DFT results

With SOGGA, we obtain for Rb2KAu3Bi2 (R-3m) a mean atomic volume of 31.5 Å3/atom.
With GGA-PBEsol, we obtain for FeIr4Al3 (P4/mmm) an isotropic aggregate V_S of 2.873 km/s and a Debye temperature from elastic constants of 403.0 K.